Computed values

ScFeGe (P-62m), (11-21) surface / PET-MAD, on structures that it relaxed and DFT didn't (remark: on the FeGe side of (11−21), next to Fe and Sc) / ΔE‡(CH4* dissociation, MLIP//MLIP) 0.44 eV / transition-state energy ETS for dissociative adsorption of CH4 (ML force field for both relaxation and energies) -0.10 eV / E_ads(dissociated CH4, adjacent fragments, MLIP//MLIP) -1.80 eV